Computed values

Q: What does PBEsol ΔSCF on r²SCAN+rVV10 geometries give for a surface Ga atom (bonded to 5 O, and to C of the adsorbate; 1.6 Å below the adsorbate-free surface's top heavy atom) beside the adsorbed product of the step O-GaMe2* → O-Ga(CH2)* + CH4 (earlier: GaMe3 binds at O-H and loses Me as CH4) on hydroxylated (010) surface of β-Ga₂O₃ with OH densities of 5.8 nm⁻² (terminal) and 5.8 nm⁻² (bridging) (coverage 0.73 per nm²) (remark: its lab check passed, but had no case like this; the product may have lower forms)?
A: The Ga 2p3/2 CLS relative to the substrate component is -0.29 eV.